* YAuGeTe3 (P21/m): r²SCAN+rVV10 energy separation between the two highest valence bands 0.01 eV
* La2CuPtO6 (P21/m): r²SCAN+U enthalpy of formation -2.35 eV atom⁻¹
* La4ScS7 (Cm): r²SCAN+rVV10 number of 5d electrons per lanthanum atom in filled states 1.8, number of 4f electrons per lanthanum atom in filled states 0.2, E_F-referenced center of mass of the occupied La 4f partial DOS -3.28 eV, number of 3d electrons per scandium atom in filled states 1.6, number of 3p electrons per sulfur atom in filled states 4.6, E_F-referenced center of mass of the occupied S 3p partial DOS -3.93 eV
* Ag2PdAuBr6 (P1): r²SCAN+rVV10 shifted to the HSE06 gap static index of refraction (electronic only) 2.64, high-frequency dielectric constant ε_∞ 6.95, index of refraction at 589 nm 3.05, static electronic birefringence 0.424, Δn at 589 nm 1.109, lowest photon energy with direct absorption coefficient α_dir ≥ 1 μm⁻¹ 1.15 eV